Computed values

- reaction N2H4* + F* → NH2NH* + HF* on Ir(211) precovered with 12.8 F per nm², simulation cell of 1.09 nm² in the surface plane: RPBE//rev-vdW-DF2 (remark: the layer rearranges into a higher form than its reference, and a lower one may exist) barrier height from the separately adsorbed reactants 1.58 eV
- the reaction HfNI* + H* → HfN* + HI* on Hf/N-terminated HfN(100): optB88-vdW//rev-vdW-DF2 (remark: the same calculation in rev-vdW-DF2 missed its lab check; freeing the products takes more than this barrier; the path's real top is probably higher; only an estimate, as no saddle converged; a reactant or product has no intact minimum) barrier height from the separately adsorbed reactants 2.72 eV